Q: What does GGA-PBE give for a neutral silver vacancy (V_Ag) (site 3 of 3) in Ag₃Sb (No. 25) (32-atom simulation cell)?
A: The density of states within about 0.4 eV of the Fermi energy is 0.323 states/eV per atom.

Q: What does GGA-PBE give for HfTi₂N₃ (No. 164)?
A: The density of states within about 0.4 eV of the Fermi energy is 0.367 states/eV per atom.

Task: estimate the GGA-PBEsol result for HfNbC2 (P4/mmm).
Answer: density of states within about 0.4 eV of the Fermi energy 0.278 states/eV per atom

Q: What does PBE+D3(BJ) give for HfTiSe₂Te₂ (No. 156) (remark: doubtful)?
A: The density of states within about 0.4 eV of the Fermi energy is 0.343 states/eV per atom.

Task: estimate the GGA-PBE result for manganese at the cobalt position (Mn_Co) (site 1 of 3) in RuCo₅Al₆ (No. 123) (site fraction 1/10).
Answer: density of states within about 0.4 eV of the Fermi energy 0.483 states/eV per atom, spin polarisation near the Fermi level -21.95 %, total spin magnetic moment of the cell 1.978 μB and maximum spin magnetic moment on a single atom 2.161 μB

Task: estimate the GGA-PBE result for a neutral C vacancy in Al2CS (R-3m) (28-atom cell).
Answer: density of states within about 0.4 eV of the Fermi energy 0.159 states/eV per atom

Task: estimate the GGA-PBEsol result for phosphorus at the carbon position (P_C) (next to 3 Si) in Sn₄Si₄C₅Ge₃ (No. 6) (x_P = 20%).
Answer: density of states within about 0.4 eV of the Fermi energy 0.244 states/eV per atom

Task: estimate the SCAN result for ZrTi2TaSi8 (Pmm2).
Answer: density of states within about 0.4 eV of the Fermi energy 0.334 states/eV per atom

Task: estimate the GGA-PBE result for neutral nitrogen on the carbon site (N_C) (site 1 of 2) in Hf₄C₃N (No. 166) (32-atom simulation cell).
Answer: density of states within about 0.4 eV of the Fermi energy 0.179 states/eV per atom

Task: estimate the rSCAN result for SnGe (F-43m) (remark: doubtful).
Answer: density of states within about 0.4 eV of the Fermi energy 0.037 states/eV per atom

Task: estimate the WC result for a neutral tantalum vacancy (Vac_Ta) (site 2 of 2) in Ta₃VO₈ (No. 65) (24-atom simulation cell).
Answer: density of states within about 0.4 eV of the Fermi energy 0.247 states/eV per atom, spin polarisation near the Fermi level 79.65 %, total spin magnetic moment of the cell 2.991 μB and maximum spin magnetic moment on a single atom 1.249 μB

Task: estimate the GGA-PBEsol result for Zr₄TaNbW₂C₈ (No. 2).
Answer: density of states within about 0.4 eV of the Fermi energy 0.318 states/eV per atom and formation energy referenced to the C2/m phases of Zr₂NbWC₄ and Zr₂TaWC₄ -0.148 meV atom⁻¹